Calculated properties

Compound, Symmetry, Functional, Result
ZrNi₇, P6̄m2, PET-OMat-S (machine-learned potential), lowest optical phonon at the zone centre (negative if imaginary) 107.0 cm⁻¹
SrP6, Fddd, SOGGA, volume 19.3 Å³ per atom
IrNi₅, Cmmm, r²SCAN-L, magnetic moment 0.66 μB per atom
Ta₄VW, Pmma, PET-OMat-S (machine-learned potential), formation energy -0.02 eV per atom
Mg₂ScCd, I4/mmm, PET-OMat-S (machine-learned potential), formation energy -0.14 eV per atom
Zr₃TaGa₂, P3̄m1, HSE06, density of states within about 0.2 eV of the Fermi level 0.489 states/eV per atom
Cs2HgF6, Fm-3m, PET-MAD-S 1.6 (machine-learned potential), lowest optical phonon at the zone centre (negative if imaginary) 66.24 cm⁻¹
Mg₆S₂SeTe₃, P3m1, r2SCAN, electron effective mass 0.26 electron masses